[rVV10] monoclinic InGa5Se5S in Cm, under 2 GPa pressure (remark: without LO-TO splitting): highest zone-center phonon = 313 cm⁻¹
[PBEsol] trigonal NaScS2 in P-3m1: lowest optical phonon at the zone centre (negative if imaginary) = 119.7 cm⁻¹, mean electronic relative permittivity = 6.266, long-wavelength refractive index (mean over directions) = 2.503, birefringence (extraordinary less ordinary index) = -0.483